{"formula": "Ti4La2O11", "sg": "C2/c", "case": "absolute temperature 300 K", "xc": "DFT-r2SCAN", "κph ∥ a [W/mK]": 2.2, "b-axis lattice thermal conductivity [W/mK]": 3.0, "c-axis phonon thermal conductivity kph [W/mK]": 2.8}
{"formula": "Er2B2O5Cl2", "sg": "Pbam", "xc": "DFT-r2SCAN", "frequency of the highest phonon mode [cm^-1]": 1490, "arithmetic mean of the phonon frequencies [cm^-1]": 446, "ΘD from the first moment of the phonon DOS [K]": 856, "maximum phonon gap width Δω_max [cm^-1]": 143, "ZPE [meV atom⁻¹]": 83.0, "constant-volume specific heat capacity at 298 K [J/g·K]": 0.379}
{"formula": "AgLaSrS3", "sg": "P21/m", "case": "absolute temperature 300 K", "xc": "r2SCAN+rVV10", "single-grain lattice thermal conductivity κl (a axis, 100 nm grain) [W/mK]": 0.88, "lattice thermal conductivity κL of an individual 100 nm crystallite along the b axis [W/mK]": 1.2, "intragranular κ_lat along the c axis (grain size 100 nm) [W/mK]": 0.80}
{"formula": "SrV2O6", "sg": "C2/c", "xc": "DFT-r2SCAN", "mean on-site interatomic force constant (IFC) for Sr [N/m]": 113, "mean on-site interatomic force constant (IFC) for V [N/m]": 788, "mean on-site interatomic force constant (IFC) for O [N/m]": 255}